DFT results

compound, symmetry, method, calculated smallest direct gap [eV], measured
monoclinic WO3, "P2_1/c, no. 14", HSE06+D3, 3.06, "smallest direct gap 3.5 eV (direct optical gap, photoelectrochemical)"
Rb2TeI6, Fm-3m, HSE06, 2.26, -